crystal & system & theory & remark & result \\
\hline
a Si dangling bond (backed by two Si and one O) near the interface of HfO2 on Si(001) & 0.4 Å into the Si from interface 1, the upper (001) face of Si against HfO2, total charge -1, reaction: Si-H → H in one of that atom's back bonds & r2SCAN meta-GGA & one path at one site in one model; a carrier stays in the bands, so the reacting atoms have another charge; the same calculation in HSE06 missed its lab check & forward reaction barrier 1.85 eV; barrier height for the reverse reaction 0.05 eV; total-energy change from initial to final state 1.80 eV \\
unsaturated bond on a Ge atom bonded to three O atoms, close to the interface of GeO2 on Ge(001) & 3.7 Å into the amorphous GeO2 from interface 2, total charge 0, reaction: Ge-H + HCl → Ge-Cl + H2 & r2SCAN meta-GGA & one path at one site in one model; an end point may not be fully relaxed; the reactants have a lower arrangement; not checked against measurements & forward reaction barrier 2.37 eV; total-energy change from initial to final state 0.37 eV \\
a Ge dangling bond (backed by two Si and one Ge) near the interface of SiO2 on relaxed Si0.5Ge0.5(001) & 0.5 Å into the Si0.5Ge0.5 from interface 2, total charge 0, reaction: Ge-H + HCl → Ge-Cl + H2 & r2SCAN+rVV10 & one path at one site in one model; the start differs between HSE06 and r2SCAN; not checked against measurements & forward reaction barrier 0.63 eV; total-energy change from initial to final state -0.48 eV \\
unsaturated bond on a Ga atom bonded to three As atoms, close to the interface of HfO2 on GaAs(110) & 1.0 Å into the GaAs from interface 1, the upper (110) face of GaAs against HfO2, total charge 0, reaction: Ga-H → bare Ga + H in a nearby bond & RPBE & one path at one site in one model; the bonds that change differ from those named; not checked against measurements & forward reaction barrier 1.58 eV; barrier height for the reverse reaction 0.62 eV; total-energy change from initial to final state 0.97 eV \\
V_O defect in the interface region of Al2O3 on Al0.25Ga0.75N(0001) & 4.8 Å into the amorphous Al2O3 from interface 1, the Ga face, (0001), of Al0.25Ga0.75N against Al2O3, total charge 0, reaction: the O vacancy + H2 → 2 H on its cations & HISS & one path at one site in one model; an end point may not be fully relaxed; more than one step, with one saddle converged; the path dips below its start; not checked against measurements & forward reaction barrier 0.50 eV \\
unsaturated bond on a Ga atom bonded to three As atoms, close to the interface of Al2O3 on In0.5Ga0.5As(110) & 1.2 Å into the In0.5Ga0.5As from interface 1, the upper (110) face of In0.5Ga0.5As against Al2O3, total charge +1, reaction: Ga-H + H on an anion → bare Ga + H2 & HISS & one path at one site in one model; an end point may not be fully relaxed; not checked against measurements & forward reaction barrier 1.43 eV \\
O vacancy close to the Si(001)/Si4O5N2 interface & 4.7 Å into the amorphous Si4O5N2 from interface 1, total charge 0, reaction: among the atoms of Si-Si + HF, a step that breaks F-H and forms Si-H and Si-F & HISS & one path at one site in one model; a more direct path may be much lower; the start is hardly a minimum; the reactants have a lower arrangement; not checked against measurements & forward reaction barrier 0.02 eV \\
Ge dangling bond with two Ge and one O back bonds near the Ge(001)/HfO2 interface & 0.4 Å into the Ge from interface 2, the lower (001) face of Ge against HfO2, total charge 0, reaction: among the atoms of Ge-H + HF, a step that breaks Ge-H, O-Hf, Hf-O, O-H and Hf-F and forms Ge-F, Hf-O and H-H & HSE06 hybrid DFT & one path at one site in one model; a more direct path may be much lower; an end point may not be fully relaxed; may include a change elsewhere in the stack; more than one step, with one saddle converged; the path dips below its start; not checked against measurements & forward reaction barrier 1.41 eV \\